Calculated properties

| Formula | Space group | Theory | Heat of formation [eV per atom] |
|---|---|---|---|
| Mg2PbZnSe4 | Pm | PET-OMAD-S (machine-learned potential) | -0.80 |